Calculated properties

* tetragonal SiSe₂ (I4̄2d), substitutional fluorine impurity at the selenium site (F_Se): r2SCAN+rVV10 with HSE06 band edges transition level ε(1+/0) measured from the VBM 1.38 eV, transition level ε(1+/0) measured down from the CBM 1.89 eV, transition level ε(0/1−) measured from the VBM 1.94 eV, transition level ε(0/1−) measured down from the CBM 1.33 eV